compound	space group	method	calculated smallest direct gap [eV]
C₃₀H₂₀OS	P1̄, no. 2	HSE06+D3(BJ)	2.012